DFT results

| compound | case | method | remark | result |
|---|---|---|---|---|
| free-standing brookite TiO2(100) slab with 6 cation layers | indexed with a = 9.2 Å, b = 5.4 Å, c = 5.1 Å, coverage of 3 H2O per 28 Å² on each surface | r2SCAN+rVV10 | not checked against measurements; some molecules are loosely bound and turn easily; sensitive to the arrangement of H; the k-mesh can miss a band edge | bulk-referenced electron affinity (average of the two surfaces) 4.13 eV |
| Pca2_1 ZrO2 (111) slab in vacuum (5 cation layers) | P ∥ c, OH⁻(ads) on the P+ face and H⁺(ads) on the P− face, 1 of each per 46 Å² cell | r2SCAN+rVV10 | not checked against measurements; sensitive to the arrangement of H; the k-mesh can miss a band edge | electron affinity from the bulk CBM at the positive polar surface 2.47 eV; χ (bulk CBM, P⁻ surface) 2.08 eV |
| slab model of the monoclinic Hf0.5Zr0.5O2 (010) surface (P21/c, free-standing, 6 cation layers) | Hf and Zr ordered on alternate planes, 1 peroxide-forming O added to each side of the 27 Å² slab cell | r2SCAN+rVV10 | not checked against measurements; the k-mesh can miss a band edge | bulk-referenced electron affinity (average of the two surfaces) 3.85 eV |
| antipolar Pbca HfO2 (011) slab in vacuum (8 cation layers) | indexed with a = 10.0 Å, b = 5.2 Å, c = 5.0 Å, coverage of 3 H2O per 72 Å² on each surface | r2SCAN+rVV10 | not checked against measurements; sensitive to the arrangement of H; the k-mesh can miss a band edge | bulk-referenced electron affinity (average of the two surfaces) 2.08 eV |